{"compound": "ordered Mg0.75Hg0.25Te", "space_group": "No. 121", "method": "r2SCAN+rVV10", "binding energy of a hydrogen-like donor [meV]": 30.7, "orbital radius of a hydrogen-like donor [Å]": 24.3, "static permittivity that screens a point charge": 9.7}
{"compound": "ordered CdSe0.5S0.5", "space_group": "No. 115", "method": "r2SCAN", "binding energy of a hydrogen-like donor [meV]": 19.3, "orbital radius of a hydrogen-like donor [Å]": 38.7, "static permittivity that screens a point charge": 9.6}
{"compound": "ScWN3", "space_group": "No. 161", "method": "r2SCAN", "binding energy of a hydrogen-like donor [meV]": 3.3, "orbital radius of a hydrogen-like donor [Å]": 37.2, "static permittivity that screens a point charge": 59.4}
{"compound": "Lu2Sn2O7 (lutetium stannate)", "space_group": "No. 227", "method": "r2SCAN", "binding energy of a hydrogen-like donor [meV]": 13.2, "orbital radius of a hydrogen-like donor [Å]": 25.0, "static permittivity that screens a point charge": 21.7}
{"compound": "CaIn2Se4", "space_group": "R-3m", "method": "r2SCAN+rVV10", "binding energy of a hydrogen-like donor [meV]": 15.8, "orbital radius of a hydrogen-like donor [Å]": 41.0, "static permittivity that screens a point charge": 11.2}
{"compound": "zinc-blende ZnS", "method": "r2SCAN", "binding energy of a hydrogen-like donor [meV]": 40.0, "orbital radius of a hydrogen-like donor [Å]": 21.1, "static permittivity that screens a point charge": 8.5}
{"compound": "Ba3AlSb3", "space_group": "Cmce", "method": "r2SCAN+rVV10", "binding energy of a hydrogen-like donor [meV]": 29.4, "orbital radius of a hydrogen-like donor [Å]": 14.0, "static permittivity that screens a point charge": 17.6}
{"compound": "ordered Cd0.5Zn0.5Te0.25Se0.75", "space_group": "No. 5", "method": "r2SCAN+rVV10", "binding energy of a hydrogen-like donor [meV]": 14.8, "orbital radius of a hydrogen-like donor [Å]": 48.2, "static permittivity that screens a point charge": 10.1}
{"compound": "Na3GaS3", "space_group": "No. 14", "method": "r2SCAN", "binding energy of a hydrogen-like donor [meV]": 65.6, "orbital radius of a hydrogen-like donor [Å]": 12.0, "static permittivity that screens a point charge": 9.5}
{"compound": "ordered Cd0.5Zn0.5Te", "space_group": "No. 122", "method": "r2SCAN+rVV10", "binding energy of a hydrogen-like donor [meV]": 12.9, "orbital radius of a hydrogen-like donor [Å]": 53.1, "static permittivity that screens a point charge": 10.5}
{"compound": "K3GaS3", "space_group": "No. 14", "method": "r2SCAN", "binding energy of a hydrogen-like donor [meV]": 87.9, "orbital radius of a hydrogen-like donor [Å]": 9.7, "static permittivity that screens a point charge": 9.2}
{"compound": "ordered ZnTe0.5Se0.5", "space_group": "No. 160", "method": "r2SCAN", "binding energy of a hydrogen-like donor [meV]": 17.1, "orbital radius of a hydrogen-like donor [Å]": 40.8, "static permittivity that screens a point charge": 10.3}
{"compound": "anhydrite (CaSO4)", "space_group": "Cmcm", "method": "r2SCAN+rVV10", "binding energy of a hydrogen-like donor [meV]": 256.0, "orbital radius of a hydrogen-like donor [Å]": 4.74, "static permittivity that screens a point charge": 6.4}
{"compound": "Y2ZnS4", "space_group": "No. 62", "method": "r2SCAN+rVV10", "binding energy of a hydrogen-like donor [meV]": 90.2, "orbital radius of a hydrogen-like donor [Å]": 6.28, "static permittivity that screens a point charge": 12.8}
{"compound": "AgZn2AlS4", "space_group": "No. 121", "method": "r2SCAN", "binding energy of a hydrogen-like donor [meV]": 48.0, "orbital radius of a hydrogen-like donor [Å]": 18.2, "static permittivity that screens a point charge": 8.3}
{"compound": "GaSiSe3", "space_group": "No. 162", "method": "r2SCAN+rVV10", "binding energy of a hydrogen-like donor [meV]": 9.6, "orbital radius of a hydrogen-like donor [Å]": 52.1, "static permittivity that screens a point charge": 14.8}
{"compound": "rock-salt barium sulfide", "space_group": "No. 225", "method": "r2SCAN+rVV10", "binding energy of a hydrogen-like donor [meV]": 60.8, "orbital radius of a hydrogen-like donor [Å]": 9.5, "static permittivity that screens a point charge": 12.6}
{"compound": "SrMg2As2", "space_group": "P-3m1", "method": "r2SCAN", "binding energy of a hydrogen-like donor [meV]": 51.2, "orbital radius of a hydrogen-like donor [Å]": 10.1, "static permittivity that screens a point charge": 13.1}
{"compound": "K2Ga4O7", "space_group": "C2/c", "method": "r2SCAN+rVV10", "binding energy of a hydrogen-like donor [meV]": 88.4, "orbital radius of a hydrogen-like donor [Å]": 9.0, "static permittivity that screens a point charge": 9.8}
{"compound": "Ga3AlN4", "space_group": "Pm", "method": "r2SCAN", "binding energy of a hydrogen-like donor [meV]": 37.9, "orbital radius of a hydrogen-like donor [Å]": 20.2, "static permittivity that screens a point charge": 9.4}
{"compound": "ZnAl2S4 (zinc thioaluminate)", "space_group": "No. 227", "method": "r2SCAN", "binding energy of a hydrogen-like donor [meV]": 61.0, "orbital radius of a hydrogen-like donor [Å]": 11.1, "static permittivity that screens a point charge": 10.6}
{"compound": "Cu2CdSiSe3S", "space_group": "No. 31", "method": "r2SCAN", "binding energy of a hydrogen-like donor [meV]": 19.5, "orbital radius of a hydrogen-like donor [Å]": 36.0, "static permittivity that screens a point charge": 10.2}
{"compound": "ordered In0.75Al0.25P", "space_group": "No. 121", "method": "r2SCAN", "binding energy of a hydrogen-like donor [meV]": 12.8, "orbital radius of a hydrogen-like donor [Å]": 47.9, "static permittivity that screens a point charge": 11.7}
{"compound": "Zn3BeSe4", "space_group": "No. 121", "method": "r2SCAN", "binding energy of a hydrogen-like donor [meV]": 28.2, "orbital radius of a hydrogen-like donor [Å]": 28.1, "static permittivity that screens a point charge": 9.1}